At the r²SCAN level, BaSrAs₂ in P6̄m2 shows a lowest zone-center optical phonon frequency (negative if imaginary) of 91.32 cm-1.
According to GGA-PBEsol, Heusler Co₂MnGa in Fm3̄m ((111)-plane biaxial strain: -2%) has a lowest zone-center optical phonon frequency (negative if imaginary) of 232.9 cm-1.
According to PET-OMAD-S (machine-learned potential), NbV2C2 in R-3m has a lowest zone-center optical phonon frequency (negative if imaginary) of 152.2 cm-1.
At the r²SCAN+D3(BJ) level, ZrMoS₄ in Pmmn (uniaxial strain ε = +2.4% along [100]) shows a lowest zone-center optical phonon frequency (negative if imaginary) of 26.51 cm-1.
At the GAM level, Sn₄GeTe₅ in R3̄m shows a lowest zone-center optical phonon frequency (negative if imaginary) of -97.11 cm-1.
At the r²SCAN level, Cd2MgSe2Te in Immm shows a lowest zone-center optical phonon frequency (negative if imaginary) of 34.67 cm-1.
According to r²SCAN, La3Tl3S3TeSe2 in Cm (+3.6% shear strain between [100] and [010]) has a lowest zone-center optical phonon frequency (negative if imaginary) of 29.67 cm-1, an average high-frequency dielectric constant of 6.846 and a directionally averaged long-wavelength refractive index of 2.616.
At the MACE-MPA-0 (machine-learned potential) level, BaPdO3 in P63/mmc shows a lowest zone-center optical phonon frequency (negative if imaginary) of -76.28 cm-1.